Simulation summary

* GdAgSi (space group P-62m), (11-21) surface, ending in 2 Si over 2 Gd and, on the other side, ending in AgSi over Gd: DFT (r2SCAN) average surface formation energy 1.24 J m-2, mean tensile surface stress averaged over in-plane directions 1.0 N/m
* BaSr3S4 (space group P4/mmm), (001) surface, ending in SrS over SrS and SrS and, on the other side, ending in BaS over SrS: r2SCAN+rVV10 average surface formation energy 0.49 J m-2, energy of occupied surface states above the valence band maximum 0.11 eV, mean tensile surface stress averaged over in-plane directions 0.8 N/m
* V7O13(110) surface (space group P-1), terminated by O (out of VO3) over V2O2 (out of V3O4) and VO3 and, on the other side, terminated by VO2 (out of V3O4) over VO2 (out of VO3), VO, O, VO2, V, 2 O, O and O: DFT (r2SCAN) average surface formation energy 0.97 J m-2, mean tensile surface stress averaged over in-plane directions -1.0 N/m
* Ag3SnP7 (space group P21/m), (010) surface, ending in AgSnP over Ag and, on the other side, ending in Ag over 2 P: DFT (r2SCAN) average surface formation energy 0.80 J m-2, lowest empty surface level below the bottom of the conduction band 0.43 eV, mean tensile surface stress averaged over in-plane directions 0.0 N/m
* SrLa3Te4 (space group Cmmm), (110) surface, ending in half a plane of SrLa over 2 Te: r2SCAN+rVV10 average surface formation energy 1.00 J m-2, mean tensile surface stress averaged over in-plane directions 0.2 N/m
* L12 Zn3Mn(110) surface (space group Pm-3m), terminated by 2 Zn over MnZn and, on the other side, terminated by MnZn over 2 Zn: DFT (r2SCAN) average surface formation energy 1.39 J m-2, mean tensile surface stress averaged over in-plane directions 1.0 N/m
* CuZr(001) surface (space group Cm), terminated by 2 Zr over 2 Cu and, on the other side, terminated by Zr over Zr and 2 Cu: DFT (r2SCAN) average surface formation energy 1.64 J m-2, mean tensile surface stress averaged over in-plane directions 1.2 N/m
* SnHgCuAgTe4(112) surface (space group I-4), terminated by Te over 3 Te and, on the other side, terminated by AgCuHgSn over 3 Te: r2SCAN+rVV10 average surface formation energy 0.44 J m-2, mean tensile surface stress averaged over in-plane directions 0.4 N/m
* AlTi7N8 (space group Fm-3m), (311) surface, ending in AlTi3 over 4 N and, on the other side, ending in 4 N over 4 Ti: DFT (r2SCAN) average surface formation energy 2.55 J m-2, mean tensile surface stress averaged over in-plane directions 0.2 N/m
* Pt2LaB(11-21) surface (space group P6_222), terminated by B over Pt and, on the other side, terminated by B over B and Pt: DFT (r2SCAN) average surface formation energy 1.33 J m-2, mean tensile surface stress averaged over in-plane directions 1.7 N/m
* Ca3Ir4Ge4 (space group I-43m), (211) surface, ending in Ge over 2 Ge and, on the other side, ending in CaIrGe over 2 Ir: DFT (r2SCAN) average surface formation energy 1.34 J m-2, mean tensile surface stress averaged over in-plane directions 1.0 N/m
* Sr3Ti2VO9 (space group C2/m), (110) surface, ending in half a plane of O over SrVO and, on the other side, ending in half a plane of O over SrTiO: r2SCAN+U average surface formation energy 1.14 J m-2, energy of occupied surface states above the valence band maximum 0.50 eV, mean tensile surface stress averaged over in-plane directions 0.3 N/m
* Ni2Ta3Si(111) surface (space group Fd-3m), terminated by half a layer of Ta over Si and, on the other side, terminated by half a layer of Ta over 3 Ni: DFT (r2SCAN) average surface formation energy 2.86 J m-2, mean tensile surface stress averaged over in-plane directions 3.0 N/m
* ordered Ba0.5Ca0.5Sb2(001) surface (space group Pm), terminated by Sb over Sb and Ca and, on the other side, terminated by Ba over Sb: r2SCAN+rVV10 average surface formation energy 0.86 J m-2, mean tensile surface stress averaged over in-plane directions 0.2 N/m
* Al16Ir7Ti6(110) surface (space group Fm-3m), terminated by Ti2Al2 over 2 Al and, on the other side, terminated by Ti2Ir3Al8 over Ti2Al2: DFT (r2SCAN) average surface formation energy 1.95 J m-2, mean tensile surface stress averaged over in-plane directions 2.1 N/m
* Ni5Ga3 (space group Cmmm), (010) surface, ending in Ga over 2 Ni and, on the other side, ending in Ni3Ga over Ga: DFT (r2SCAN) average surface formation energy 1.88 J m-2, mean tensile surface stress averaged over in-plane directions 2.7 N/m